{"formula": "BaSrMgAs2", "sg": "Cmc2_1, orthorhombic", "xc": "PBEsol", "conduction-band effective mass [mₑ]": 0.32}
{"formula": "Cd3Hg5O8", "sg": "P1, triclinic", "xc": "rev-vdW-DF2", "conduction-band effective mass [mₑ]": 1.37}
{"formula": "BaPdO3", "sg": "C2/m, monoclinic", "xc": "MS0", "remark": "doubtful", "conduction-band effective mass [mₑ]": 1.21}
{"formula": "LaBiIn2O6", "sg": "Pmn2_1, orthorhombic", "xc": "r2SCAN", "conduction-band effective mass [mₑ]": 0.97}
{"formula": "Sr2ScBiO6", "sg": "R-3, rhombohedral", "xc": "MVS", "conduction-band effective mass [mₑ]": 0.65}
{"formula": "GeGaSbSe", "sg": "P3m1, trigonal", "xc": "HSE12", "remark": "doubtful: the result may owe much to the strain of another method's geometry", "conduction-band effective mass [mₑ]": 0.16}
{"formula": "Cd4Se3Te", "sg": "Cm", "xc": "LDA", "remark": "doubtful: the gap is so narrow that the bands may be inverted", "conduction-band effective mass [mₑ]": 0.04}
{"formula": "Cd4ZnSeTe4", "sg": "R3m, rhombohedral", "xc": "vdW-DF3-opt2", "remark": "doubtful: the gap is so narrow that the bands may be inverted", "conduction-band effective mass [mₑ]": 0.04}
{"formula": "Bi3SbGa2Te9", "sg": "Cm", "xc": "r2SCAN", "conduction-band effective mass [mₑ]": 0.52}
{"formula": "TaVSe5", "sg": "Pmn21", "xc": "rev-vdW-DF2", "remark": "doubtful: the gap is so narrow that the bands may be inverted", "conduction-band effective mass [mₑ]": 0.91}
{"formula": "NaAlPb2O6", "sg": "R3, rhombohedral", "xc": "WC", "conduction-band effective mass [mₑ]": 0.27}
{"formula": "Hg2AlGa3Se4", "sg": "Cm, monoclinic", "xc": "r2SCAN", "remark": "doubtful", "conduction-band effective mass [mₑ]": 0.19}